Computed values

| Formula | System | Functional | Remark | Si-C distance at the transition state (a bond that the reaction breaks) [Å] | Lower bound on the transition state's imaginary frequency [cm-1] | Zero-point correction to the activation barrier [eV] |
|---|---|---|---|---|---|---|
| bare TiN(100) | reaction C4H12NSi* → CH3* + C3H9NSi* at a full inhibitor layer of bis(dimethylamino)dimethylsilane (bound by SiMe2(NMe2)2 → SiC4H12N* + C2H6N*; 1.1 per nm²), 1.78 nm² cell | r2SCAN+rVV10 | - | 2.56 | 243 | -0.05 |
| pristine Ru(0001) | reaction C7H15F3NSi* → CH2* + C6H13F3NSi* at a full inhibitor layer of (dimethylamino)dimethyl(3,3,3-trifluoropropyl)silane (bound by SiMe2(C2H4CF3)(NMe2) → SiC7H15NF3* + ½ H2; 1.9 per nm²), slab cell with a surface area of 1.57 nm² | r2SCAN+rVV10 | - | 2.00 | 108 | -0.03 |
| pristine Mo(110) | reaction C5H15N2Si* → CH3* + C4H12N2Si* at a full inhibitor layer of tris(dimethylamino)(methyl)silane (bound by SiMe(NMe2)3 → SiC5H15N2* + C2H6N*; 1.3 per nm²), slab cell with a surface area of 1.54 nm² | r2SCAN+rVV10 | - | 2.34 | 130 | -0.09 |
| pristine Rh(111) | reaction C5H14NSi* → CH2* + C4H12NSi* at a full inhibitor layer of (dimethylamino)trimethylsilane (bound by SiMe3(NMe2) → SiC5H14N* + ½ H2; 2.0 per nm²), slab cell with a surface area of 0.99 nm² | r2SCAN+rVV10 | r2SCAN+rVV10's magnetism here may be an artefact | 1.92 | 148 | -0.04 |
| pristine Ir(111) | reaction SiC5H14N* → SiC4H12N* + CH* + H* at a full inhibitor layer of (dimethylamino)trimethylsilane (bound by SiMe3(NMe2) → SiC5H14N* + ½ H2; 1.9 per nm²), slab cell with a surface area of 1.59 nm² | r2SCAN+rVV10 | - | 1.96 | 130 | -0.05 |
| pristine W(110) | reaction C3H9Si* → CH3* + C2H6Si* at a full inhibitor layer of chlorotrimethylsilane (bound by SiMe3Cl → SiC3H9* + Cl*; 2.0 per nm²), slab cell with a surface area of 1.48 nm² | r2SCAN+rVV10 | - | 2.40 | 226 | -0.04 |